Simulation summary

| Crystal | Space group | Functional | Result |
|---|---|---|---|
| C2H6BiN9OS | P-1 | r2SCAN+rVV10 | average QTAIM atomic volume of Bi 17.9 Å3; average QTAIM atomic volume of C 10.4 Å3; average QTAIM atomic volume of O 14.7 Å3; average QTAIM atomic volume of N 13.6 Å3; average QTAIM atomic volume of H 5.7 Å3; average QTAIM atomic volume of S 15.8 Å3 |
| triclinic C$_{12}$H$_{12}$N$_{4}$S$_{2}$ | P-1, no. 2 | r2SCAN+rVV10 | average QTAIM atomic volume of C 9.9 Å3; average QTAIM atomic volume of H 5.0 Å3; average QTAIM atomic volume of N 15.8 Å3; average QTAIM atomic volume of S 30.4 Å3 |
| TiNb2Ge2 | P4/mbm | r²SCAN | average QTAIM atomic volume of Ti 11.7 Å3; average QTAIM atomic volume of Nb 16.4 Å3; average QTAIM atomic volume of Ge 18.8 Å3 |
| HCl | Cmc21 | r2SCAN+rVV10 | average QTAIM atomic volume of H 3.9 Å3; average QTAIM atomic volume of Cl 32.1 Å3 |
| Pd6Ge2Sb | P-62m | r²SCAN | average QTAIM atomic volume of Pd 16.4 Å3; average QTAIM atomic volume of Ge 14.0 Å3; average QTAIM atomic volume of Sb 16.5 Å3 |
| Tl2InVF6 | P-1 | r2SCAN+U | average QTAIM atomic volume of Tl 29.0 Å3; average QTAIM atomic volume of In 25.5 Å3; average QTAIM atomic volume of V 7.8 Å3; average QTAIM atomic volume of F 14.6 Å3 |
| trigonal Rb$_{3}$Nb$_{3}$O$_{6}$(BO$_{3}$)$_{2}$ | P31m, no. 157 | r²SCAN | average QTAIM atomic volume of Rb 22.2 Å3; average QTAIM atomic volume of Nb 9.1 Å3; average QTAIM atomic volume of B 1.8 Å3; average QTAIM atomic volume of O 14.6 Å3 |
| triclinic Na$_{2}$Sb$_{5}$O$_{3}$(SCN)$_{2}$F$_{9}$ | P-1, no. 2 | r2SCAN+rVV10 | average QTAIM atomic volume of F 14.7 Å3 |
| pre-perovskite PbTiO$_{3}$ | I4/m, no. 87 | r²SCAN | average QTAIM atomic volume of Pb 24.9 Å3; average QTAIM atomic volume of Ti 7.1 Å3; average QTAIM atomic volume of O 13.5 Å3 |
| hexagonal DyMn$_{6}$Ge$_{6}$ | P6/mmm, no. 191 | r²SCAN | average QTAIM atomic volume of Dy 15.0 Å3; average QTAIM atomic volume of Mn 11.8 Å3; average QTAIM atomic volume of Ge 17.2 Å3 |
| monoclinic Co$_{4}$As$_{3}$P | Pm, no. 6 | r²SCAN | average QTAIM atomic volume of Co 10.2 Å3; average QTAIM atomic volume of As 15.5 Å3; average QTAIM atomic volume of P 14.3 Å3 |
| tetragonal Nb$_{2}$Ru$_{5}$GaSi$_{2}$ | P4/mbm, no. 127 | r²SCAN | average QTAIM atomic volume of Nb 14.0 Å3; average QTAIM atomic volume of Ru 17.3 Å3; average QTAIM atomic volume of Ga 11.6 Å3; average QTAIM atomic volume of Si 8.6 Å3 |
| C11H13Cl2N3O8 | P21 | r2SCAN+rVV10 | average QTAIM atomic volume of C 10.1 Å3; average QTAIM atomic volume of H 4.9 Å3; average QTAIM atomic volume of O 16.8 Å3; average QTAIM atomic volume of N 13.2 Å3; average QTAIM atomic volume of Cl 5.5 Å3 |
| cubic In$_{2}$Sn | Fm-3m, no. 225 | r²SCAN | average QTAIM atomic volume of In 30.4 Å3; average QTAIM atomic volume of Sn 31.7 Å3 |
| tetragonal Mg$_{2}$AgIn | P4/mmm, no. 123 | r²SCAN | average QTAIM atomic volume of Mg 7.0 Å3; average QTAIM atomic volume of Ag 31.5 Å3; average QTAIM atomic volume of In 35.4 Å3 |
| trigonal Mg$_{2}$SnBr$_{6}$ | P-31m, no. 162 | r2SCAN+rVV10 | average QTAIM atomic volume of Mg 6.0 Å3; average QTAIM atomic volume of Sn 22.9 Å3; average QTAIM atomic volume of Br 37.8 Å3 |
| CaCu5-type ThCo$_{5}$ | - | r²SCAN | average QTAIM atomic volume of Th 20.3 Å3; average QTAIM atomic volume of Co 12.9 Å3 |
| monoclinic TiPdSi | P2$_{1}$/m, no. 11 | r²SCAN | average QTAIM atomic volume of Ti 10.4 Å3; average QTAIM atomic volume of Pd 18.1 Å3; average QTAIM atomic volume of Si 15.6 Å3 |
| tetragonal Sr$_{2}$NF | I4$_{1}$/amd, no. 141 | r²SCAN | average QTAIM atomic volume of Sr 18.6 Å3; average QTAIM atomic volume of N 22.2 Å3; average QTAIM atomic volume of F 16.4 Å3 |
| orthorhombic HfFe$_{4}$Si$_{2}$ | Pnnm, no. 58 | r²SCAN | average QTAIM atomic volume of Hf 13.5 Å3; average QTAIM atomic volume of Fe 11.9 Å3; average QTAIM atomic volume of Si 14.9 Å3 |
| C10H8N2O8 | P21/c | r2SCAN+rVV10 | average QTAIM atomic volume of C 8.0 Å3; average QTAIM atomic volume of H 2.7 Å3; average QTAIM atomic volume of O 16.6 Å3; average QTAIM atomic volume of N 10.1 Å3 |
| tetragonal Er$_{5}$Pt$_{2}$Bi | I4/mcm, no. 140 | r²SCAN | average QTAIM atomic volume of Er 19.1 Å3; average QTAIM atomic volume of Pt 31.8 Å3; average QTAIM atomic volume of Bi 42.1 Å3 |
| triclinic C$_{7}$H$_{7}$Ag$_{2}$BrO$_{8}$S | P-1, no. 2 | r2SCAN+rVV10 | average QTAIM atomic volume of Ag 21.3 Å3; average QTAIM atomic volume of H 2.9 Å3; average QTAIM atomic volume of C 9.0 Å3; average QTAIM atomic volume of O 15.6 Å3; average QTAIM atomic volume of S 5.0 Å3; average QTAIM atomic volume of Br 34.4 Å3 |
| orthorhombic ScFeAl | Amm2, no. 38 | r²SCAN | average QTAIM atomic volume of Sc 11.8 Å3; average QTAIM atomic volume of Fe 19.8 Å3; average QTAIM atomic volume of Al 17.1 Å3 |
| trigonal PdIrVO$_{6}$ | P-31c, no. 163 | r²SCAN | average QTAIM atomic volume of Pd 11.4 Å3; average QTAIM atomic volume of Ir 11.6 Å3; average QTAIM atomic volume of V 6.2 Å3; average QTAIM atomic volume of O 10.5 Å3 |
| trigonal Hf$_{2}$NbMn$_{8}$Al | P3m1, no. 156 | r²SCAN | average QTAIM atomic volume of Hf 14.9 Å3; average QTAIM atomic volume of Nb 17.0 Å3; average QTAIM atomic volume of Mn 14.8 Å3; average QTAIM atomic volume of Al 14.2 Å3 |
| orthorhombic NbRhGe | Pnma, no. 62 | r²SCAN | average QTAIM atomic volume of Nb 14.3 Å3; average QTAIM atomic volume of Rh 16.9 Å3; average QTAIM atomic volume of Ge 14.9 Å3 |
| tetragonal Mg$_{2}$NbCo$_{5}$B$_{2}$ | P4/mbm, no. 127 | r²SCAN | average QTAIM atomic volume of Mg 5.0 Å3; average QTAIM atomic volume of Nb 13.8 Å3; average QTAIM atomic volume of Co 14.0 Å3; average QTAIM atomic volume of B 8.8 Å3 |
| orthorhombic SnGeO$_{4}$ | Cmmm, no. 65 | r²SCAN | average QTAIM atomic volume of Sn 9.4 Å3; average QTAIM atomic volume of Ge 6.4 Å3; average QTAIM atomic volume of O 12.0 Å3 |
| RaLa2PdO5 | P4/mbm | r²SCAN | average QTAIM atomic volume of Ra 26.2 Å3; average QTAIM atomic volume of La 17.4 Å3; average QTAIM atomic volume of Pd 16.9 Å3; average QTAIM atomic volume of O 13.1 Å3 |
| tetragonal Sr3SnRuO7 | I4mm | r²SCAN | average QTAIM atomic volume of Sr 16.6 Å3; average QTAIM atomic volume of Sn 8.9 Å3; average QTAIM atomic volume of Ru 10.4 Å3; average QTAIM atomic volume of O 13.6 Å3 |
| RbAg2HfF8 | C2/m | r²SCAN | average QTAIM atomic volume of Rb 27.2 Å3; average QTAIM atomic volume of Ag 20.3 Å3; average QTAIM atomic volume of Hf 9.8 Å3; average QTAIM atomic volume of F 17.0 Å3 |